First-principles data

V_O–NH complex near the m-HfO2(001)/a-SiO2 interface, 2.0 angstroms inside the SiO2 (amorphous) from interface 1
functional: HISS
remark: one site in one model; shallow levels aren't counted; includes a wider rearrangement of the stack; a more oxidized form may be more stable
stable charge state with the Fermi level at the VBM of monoclinic HfO2: 4 e
stable charge state for a Fermi level at the conduction band bottom of monoclinic HfO2: 0.00 e